formula & space group & method & remark & formation energy per atom [eV atom⁻¹] \\
\hline
CrV$_2$ScN & P4/mmm & LDA & doubtful: it includes the strain energy of another functional's geometry & -0.54 \\
PbZnSe$_2$ & R3m & rVV10 & - & -0.51 \\
CsBeAs & P-6m2 & MACE-MPA-0 (machine-learned potential) & - & -0.31 \\
MgZr$_2$Ti & P4/mmm & MACE-MPA-0 (machine-learned potential) & - & -0.01 \\
Sr$_2$Zn & I4/mmm & PBEsol & - & -0.12 \\
Ba$_2$CuAgO$_8$ & P1 & PBEsol & doubtful: it relaxed to a cell whose proportions differ from the given one's by over 8% & -1.12 \\
CsK$_2$Bi & Fm$\bar{3}$m & LDA & - & -0.47 \\
ScSeH & P-6m2 & PBEsol & - & -1.36 \\
CaZnSi$_2$ & R$\bar{3}$m & r2SCAN & - & -0.10 \\
vacancy-ordered double perovskite Cs$_2$HfCl$_6$ & - & PBEsol & - & -2.10 \\
RbKAuBi & Ama2 & mBEEF & - & -0.54 \\
Zr$_2$Al & I4/mmm & LDA & - & -0.30 \\
La$_2$AuSi$_3$ & P$\bar{6}$m2 & PET-OMat-S (machine-learned potential) & - & -0.78 \\
Hf2VPt & Fm-3m & HSE06 & doubtful: it includes the strain energy of another functional's geometry & -0.62 \\
HfMn3CuZn & R3m & LAK & doubtful: it includes the strain energy of another functional's geometry & 0.49 \\
RbCuS & P63/mmc & LDA & - & -0.79 \\